First-principles data

unsupported (0001) film of hexagonal (P-3m1) La₂O₃, 4 cation layers thick, indexed with a = 3.9 Å, b = 3.9 Å, c = 6.1 Å, clean slab biaxially strained by -2% | one-shot HSE06 on r²SCAN+rVV10 orbitals and geometries (remark: not checked against measurements) | surface energy (mean of both faces, relative to the equally strained crystal): 0.62 J/m² | energy relative to the bulk hexagonal (P-3m1) phase without strain: 267.4 meV per cation | energy of the equally strained crystal that it was cut from relative to the bulk hexagonal (P-3m1) phase without strain: 17.2 meV per cation
a free-standing (001) film of 5 cation layers cut from tetragonal (P42/nmc) Hf0.5Zr0.5O2, indexed on a 3.6 × 3.6 × 5.2 Å cell, Hf and Zr in alternate planes, bare | PBEsol on r²SCAN+rVV10 geometries (remark: not checked against measurements; it may have no barrier to the lower form; only metastable) | surface energy (mean of both faces): 1.39 J/m² | energy relative to the bulk monoclinic (P21/c) phase: 550.4 meV per cation | magnitude of the difference between its faces' vacuum levels: 0.01 eV